When Al-site Sb in rhombohedral LaAlO3 (M_tot = 0 μ_B at q = +2, M_tot = 1 μ_B at q = +1) is calculated with HSE06 + one-dimensional multiphonon theory (remark: one charge is never the lowest (negative U); from an extrapolated curve; other routes probably dominate; such values missed their lab check badly, and real capture can be far faster), the electron capture cross section by direct multiphonon emission at 300 K for the defect in charge state +2 is 4.9e-20 cm², the electron capture cross section by direct multiphonon emission at 150 K for the defect in charge state +2 is 3.2e-20 cm², the electron capture cross section by direct multiphonon emission at 450 K for the defect in charge state +2 is 1e-19 cm², the electron capture coefficient Cn at 300 K by direct multiphonon capture, initial charge state +2 is 7.6e-13 cm³/s and the activation energy of the electron capture cross-section near 300 K, charge state +2 is 0.04 eV.

When an antiparallel bilayer of CdI2-type CaBr2 sliding from AbC AcB to AbC BaC stacking (sites lettered from the bottom, anions in capitals) is calculated with rev-vdW-DF2 (remark: the same calculation in r2SCAN+rVV10 missed its lab check; sensitive to the choice of valence shells), the width of a shear domain wall in the Frenkel–Kontorova model is 3.04 nm.